## CaPoO$_3$ (space group Pna2$_1$, orthorhombic)
r²SCAN results
compression modulus: 68 GPa